According to DFT (r2SCAN), Ag5Al2 in P-1 has an interband ε2 (3 eV) of 8.7 and an interband ε2 (5 eV) of 3.6.
At the r2SCAN shifted to the HSE06 gap level, Ba2SrNpO6 in P21/c shows a refractive index at 589 nm (at 46° from c) of 1.96, a refractive index at 589 nm (along b) of 1.96 and a refractive index at 589 nm (at 11° from a) of 1.97.
According to r2SCAN shifted to the HSE06 gap + SOC, Rb2Pb2Te2Se in C2/m has a refractive index at long wavelengths of 2.91, an electronic permittivity of 8.45, a refractive index at 589 nm of 2.79, a birefringence at long wavelengths of 0.743, a birefringence at 589 nm of 0.476 and an onset of direct absorption at 1 per μm of 0.98 eV.
According to r2SCAN+rVV10, La3Sb2Se in Fddd has a mean Bader basin volume (La) of 24.2 Å³, a mean Bader basin volume (Sb) of 43.5 Å³ and a mean Bader basin volume (Se) of 35.8 Å³.
According to r2SCAN shifted to the HSE06 gap, Rb3NpGe2O8 in C2/m has a refractive index at long wavelengths of 1.76, an electronic permittivity of 3.11, a refractive index at 589 nm of 1.80, a birefringence at long wavelengths of 0.053, a birefringence at 589 nm of 0.063 and a Abbe number of 28.
At the DFT (r2SCAN) level, ScZn2Ge2 in Cmcm shows a unscreened plasma energy of free electrons of 5.12 eV, a least unscreened plasma energy over polarisations of 4.13 eV, a lowest plasmon of 16.13 eV, a plasmonic quality −ε1/ε2 at 633 nm of 0.08, a sunlight absorbed by an opaque piece of 35 % and a daylight through a 10 nm film of 14 %.
According to DFT (r2SCAN), Sc8Te in I4/mmm has a plasma frequency of 1.71 eV, a rms Fermi velocity of 1.78 ×10⁵ m/s, a resistivity times mean free path of 32.0 ×10⁻¹⁶ Ω m², a lowest plasma frequency of 1.68 eV, a highest plasma frequency of 1.78 eV and a resistivity times mean free path along best axis of 29.2 ×10⁻¹⁶ Ω m².
According to r2SCAN+rVV10, Cs2CeP2S7 in C2 has a net magnetic moment of 0.08 μB/atom.
According to DFT (r2SCAN), Sr3Al2Sn3 in Cmcm has an interband ε2 (3 eV) of 19 and an interband ε2 (5 eV) of 5.1.
At the r2SCAN+rVV10 level, Cs3Ag3Sb2 in R-3m shows an electron density of states mass of 0.43 m_e, an effective density of conduction states at 300 K of 7.1e+18 per cm³, a distance to the next conduction band of 0.31 eV, a hole mass of 0.89 m_e, a hole density of states mass of 3.3 m_e and an effective density of valence states at 300 K of 1.5e+20 per cm³.
According to DFT (r2SCAN), LiMgPd2Al2 in P-3m1 has an electrons per atom (filled shells, Pd 4d) of 9.4, a band centre from the Fermi level (filled shells, Pd 4d) of -3.86 eV, an electrons per atom (filled shells, Al 3p) of 2.5 and a band centre from the Fermi level (filled shells, Al 3p) of -3.23 eV.
At the DFT (r2SCAN) level, La2Pd4GeSb3 in P-4m2 shows a unscreened plasma energy of free electrons of 3.75 eV, a least unscreened plasma energy over polarisations of 2.74 eV, a lowest plasmon of 12.28 eV, a sunlight absorbed by an opaque piece of 46 %, a daylight through a 10 nm film of 31 % and a width of hyperbolic range of 0.00 eV.
At the DFT (r2SCAN) level, YMn6Ga2Sn4 in P6/mmm shows a magnetisation of 1.02 T and a spin polarisation at Fermi level of -29 %.
At the r2SCAN+rVV10 level, Sr2PbCdCl8 in P2/m shows a mean electron effective mass of 1.00 m_e.
According to DFT (r2SCAN), K6InO4 in P63mc has an interband ε2 (0.5 eV) of 0.23, an interband ε2 (0.75 eV) of 13, an interband ε2 (1 eV) of 8.9, an interband ε2 (1.25 eV) of 2.6, an interband ε2 (1.5 eV) of 0.81 and an interband ε2 (2 eV) of 0.27.
At the DFT (r2SCAN) level, Ni4ZnGa3 in P4/mmm shows a volume of 11.8 Å³/atom.
According to DFT (r2SCAN), ScPt2 in I41/amd has an interband ε2 (0.5 eV) of 36, an interband ε2 (0.75 eV) of 20, an interband ε2 (1 eV) of 22, an interband ε2 (1.25 eV) of 24, an interband ε2 (1.5 eV) of 25 and an interband ε2 (2 eV) of 23.
According to r2SCAN+rVV10, C8H6ClN3O in P-1 has a nearest neighbours (C–Cl) of 1.74 Å.
At the DFT (r2SCAN) level, PaSc2Co2 in Immm shows an absorption of a small sphere in water (400 to 700 nm) of 11 μm²/μm³ and an absorption of a small sphere in water (700 to 1350 nm) of 4.0 μm²/μm³.
According to DFT (r2SCAN), Ba2AgAl in P21/m has an electrons per atom (filled shells, Ba 5p) of 6.0, a band centre from the Fermi level (filled shells, Ba 5p) of -14.36 eV, an electrons per atom (filled shells, Ag 4d) of 9.9, a band centre from the Fermi level (filled shells, Ag 4d) of -5.05 eV, an electrons per atom (filled shells, Al 3p) of 3.3 and a band centre from the Fermi level (filled shells, Al 3p) of -1.10 eV.
At the r2SCAN+rVV10 level, PaSb2 in P4/nmm shows a mean Bader basin volume (Pa) of 22.4 Å³ and a mean Bader basin volume (Sb) of 29.4 Å³.
At the r2SCAN+rVV10 level, C5H6AgClN2O4 in P-1 shows an electrons per atom (filled shells, N 2p) of 3.9, a band centre from the valence band top (filled shells, N 2p) of -5.92 eV, an electrons per atom (filled shells, H 1s) of 0.6, a band centre from the valence band top (filled shells, H 1s) of -7.03 eV, an electrons per atom (filled shells, Cl 3p) of 1.4 and a band centre from the valence band top (filled shells, Cl 3p) of -8.80 eV.
At the DFT (r2SCAN) level, LiTlNpS3 in Cmcm shows an electrons per atom (filled shells, S 3p) of 4.6 and a band centre from the valence band top (filled shells, S 3p) of -2.15 eV.
According to r2SCAN shifted to the HSE06 gap, CsBiO3 in R-3 has a calculated onset above band gap of 0.28 eV, an onset of direct absorption at 10 per μm of 3.11 eV, a direct absorption at 589 nm of 0.00 per μm and an efficiency of an ideal solar cell 0.5 μm thick by direct absorption of 8.2 %.